[GGA-PBEsol] KBaSb in F-43m: longitudinal speed of sound in a polycrystal = 3.033 km/s, transverse speed of sound in a polycrystal = 1.631 km/s, elastic Debye temperature = 152.6 K
[HISS] TaRuCoZn in F-43m: longitudinal speed of sound in a polycrystal = 5.945 km/s, transverse speed of sound in a polycrystal = 3.378 km/s, elastic Debye temperature = 470.9 K
[SevenNet-l3i5 (machine-learned potential)] MgScCu4 in F-43m: longitudinal speed of sound in a polycrystal = 5.021 km/s, transverse speed of sound in a polycrystal = 2.396 km/s, elastic Debye temperature = 327.7 K
[PET-MAD-S 1.6 (machine-learned potential)] Ba2AlVO6 in Fm-3m: longitudinal speed of sound in a polycrystal = 7.288 km/s, transverse speed of sound in a polycrystal = 4.323 km/s, elastic Debye temperature = 624.5 K
[GGA-PBEsol] HfTa3Rh4 in Cm: longitudinal speed of sound in a polycrystal = 4.576 km/s, transverse speed of sound in a polycrystal = 2.095 km/s, elastic Debye temperature = 279.5 K
[GGA-PBEsol] Sn5Ge4Si in I-4: longitudinal speed of sound in a polycrystal = 4.266 km/s, transverse speed of sound in a polycrystal = 2.463 km/s, elastic Debye temperature = 267.3 K
[PET-OMat-S (machine-learned potential)] In2Ga2AlP5 in Imm2: longitudinal speed of sound in a polycrystal = 5.539 km/s, transverse speed of sound in a polycrystal = 3.150 km/s, elastic Debye temperature = 367.0 K
[GGA-PBEsol] YTiCu2 in P4/mmm: longitudinal speed of sound in a polycrystal = 4.809 km/s, transverse speed of sound in a polycrystal = 2.346 km/s, elastic Debye temperature = 306.2 K
[SevenNet-l3i5 (machine-learned potential)] Y3SiC in Pm-3m: longitudinal speed of sound in a polycrystal = 5.784 km/s, transverse speed of sound in a polycrystal = 3.334 km/s, elastic Debye temperature = 388.5 K
[PET-MAD-S 1.6+D3(BJ) (machine-learned potential)] Ba2ScAuO6 in Fm-3m: longitudinal speed of sound in a polycrystal = 5.937 km/s, transverse speed of sound in a polycrystal = 3.463 km/s, elastic Debye temperature = 477.9 K
[GGA-PBEsol] MgZnBe2Se4 in I-4: longitudinal speed of sound in a polycrystal = 5.007 km/s, transverse speed of sound in a polycrystal = 2.714 km/s, elastic Debye temperature = 331.0 K
[PET-OMAD-S (machine-learned potential)] Ba2SrSO6 in Fm-3m: longitudinal speed of sound in a polycrystal = 5.838 km/s, transverse speed of sound in a polycrystal = 3.266 km/s, elastic Debye temperature = 454.7 K
[SOGGA11] Hf3TiRh4As4 in P-43m: longitudinal speed of sound in a polycrystal = 4.930 km/s, transverse speed of sound in a polycrystal = 2.495 km/s, elastic Debye temperature = 315.9 K
[PET-OMAD-S (machine-learned potential)] ScAuZnAl in F-43m: longitudinal speed of sound in a polycrystal = 4.108 km/s, transverse speed of sound in a polycrystal = 1.834 km/s, elastic Debye temperature = 241.8 K
[GGA-PBEsol] MgZnSe2 in P3m1: longitudinal speed of sound in a polycrystal = 4.353 km/s, transverse speed of sound in a polycrystal = 2.114 km/s, elastic Debye temperature = 244.6 K
[GGA-PBEsol] Ba2Rh4Ge2AsP in Amm2: longitudinal speed of sound in a polycrystal = 4.335 km/s, transverse speed of sound in a polycrystal = 2.450 km/s, elastic Debye temperature = 296.5 K
[GGA-PBEsol] LaRh2Pt3 in Cmmm: longitudinal speed of sound in a polycrystal = 4.693 km/s, transverse speed of sound in a polycrystal = 2.476 km/s, elastic Debye temperature = 316.1 K
[GGA-PBEsol] VCuAu2 in I-4m2 (remark: not the ground state): longitudinal speed of sound in a polycrystal = 4.053 km/s, transverse speed of sound in a polycrystal = 1.885 km/s, elastic Debye temperature = 256.8 K
[GGA-PBEsol] RbTlSiSe3 in P1: longitudinal speed of sound in a polycrystal = 2.072 km/s, transverse speed of sound in a polycrystal = 1.121 km/s, elastic Debye temperature = 119.3 K
[r²SCAN] Sc4Te7Se in Cm: longitudinal speed of sound in a polycrystal = 3.860 km/s, transverse speed of sound in a polycrystal = 2.103 km/s, elastic Debye temperature = 233.9 K
[GGA-PBEsol] Cs4Zn4AsP3 in Imm2: longitudinal speed of sound in a polycrystal = 3.848 km/s, transverse speed of sound in a polycrystal = 2.294 km/s, elastic Debye temperature = 249.1 K
[GGA-PBEsol] KNaCdSn in F-43m (remark: doubtful: two programs disagree under PBEsol): longitudinal speed of sound in a polycrystal = 3.143 km/s, transverse speed of sound in a polycrystal = 1.779 km/s, elastic Debye temperature = 198.7 K
[GGA-PBEsol] MgScCu3Ag in R3m: longitudinal speed of sound in a polycrystal = 5.145 km/s, transverse speed of sound in a polycrystal = 2.745 km/s, elastic Debye temperature = 368.4 K
[GGA-PBEsol] MgZn3Hg2S5Se in Cm: longitudinal speed of sound in a polycrystal = 4.188 km/s, transverse speed of sound in a polycrystal = 2.028 km/s, elastic Debye temperature = 241.8 K
[PET-OMAD-S (machine-learned potential)] Cd4LaY in F-43m: longitudinal speed of sound in a polycrystal = 3.501 km/s, transverse speed of sound in a polycrystal = 1.843 km/s, elastic Debye temperature = 213.0 K
[HISS] Ga3AlSb3As in Cm: longitudinal speed of sound in a polycrystal = 4.768 km/s, transverse speed of sound in a polycrystal = 2.807 km/s, elastic Debye temperature = 309.2 K
[GGA-PBEsol] Ti4Ni3PtGe4 in P-43m: longitudinal speed of sound in a polycrystal = 5.904 km/s, transverse speed of sound in a polycrystal = 3.241 km/s, elastic Debye temperature = 433.4 K
[GGA-PBEsol] MgZn5S2Se2Te2 in C2: longitudinal speed of sound in a polycrystal = 4.381 km/s, transverse speed of sound in a polycrystal = 2.281 km/s, elastic Debye temperature = 265.0 K
[GGA-PBEsol] Y6Sb3TeSe2 in C2/m: longitudinal speed of sound in a polycrystal = 4.537 km/s, transverse speed of sound in a polycrystal = 2.575 km/s, elastic Debye temperature = 285.0 K
[EAM (force field)] TaCu3 in Pm-3m: longitudinal speed of sound in a polycrystal = 4.558 km/s, transverse speed of sound in a polycrystal = 2.192 km/s, elastic Debye temperature = 316.4 K
[HSE06] Rh2CdIn3 in Fmmm: longitudinal speed of sound in a polycrystal = 4.436 km/s, transverse speed of sound in a polycrystal = 2.381 km/s, elastic Debye temperature = 286.9 K
[r²SCAN] In3YSb2Te6 in Cm: longitudinal speed of sound in a polycrystal = 2.474 km/s, transverse speed of sound in a polycrystal = 1.424 km/s, elastic Debye temperature = 144.3 K